crystal; system; theory; remark; result
MoH(EtCp) adsorbed on Mo(110); -; RPBE//rev-vdW-DF2; the same calculation in rev-vdW-DF2 missed its lab check; formation energy w.r.t. Mo(s) + CH₄(g) + H₂(g) 7.58 eV
Cl_O in amorphous In-Ga-Zn-O (In:Ga:Zn = 5:1:3); Fermi energy at the conduction band edge, ½Cl₂ and ½O₂ reference states, O site formerly bound to Ga (1.79 Å), Zn (1.88 Å), In (2.10 Å); DFT-HSE06; "a learned potential made the glass; not checked against measurements; one site in one model"; "defect formation energy, q = +1 1.95 eV; defect formation energy, q = -1 3.95 eV"